| Crystal | System | Theory | Remark | Core-level C 1s binding energy (from the vacuum level of the adsorbate-free surface, calibrated to one measured line) [eV] |
|---|---|---|---|---|
| α-cristobalite SiO2(101) with 4.9 single silanols per nm² | C atom (in C4H11N2, which has no bond to the surface; bonded to 3 H and N; one of 2 alike) of reacted N,N'-dimethylacetamidine (turned into C4H11N2 (with H from the slab, with no bond to the surface)), coverage 0.61 per nm² | r2SCAN ΔSCF on r2SCAN+rVV10 geometries | its lab check passed, but had no case like this; other products may be lower | 292.04 |
| pristine (001) facet of m-HfO2 | C atom (bonded to 3 H and O) of intact adsorbed MeOH, 0.95 nm⁻² coverage | PBEsol ΔSCF on r2SCAN+rVV10 geometries | its lab check passed, but had no case like this; the surface is metastable, as it has a lower form; at best metastable, as a reacted form is lower | 292.40 |